Computed values

HLE16 predicts that the barium nickel fluoride BaNiF6 in R-3m, #166 has a calculated E_gap of 1.36 eV.

HSE06+D3(BJ) gives C2Cl4N3Sb in Cmcm, #63 a calculated E_gap of 2.47 eV.

r2SCAN predicts that the Mo-Pt-Co compound MoPt3Co2 in P-6m2, #187 has a calculated E_gap of 0.00 eV.

r2SCAN predicts that YZrSbO6 in P-31m has a calculated E_gap of 2.48 eV.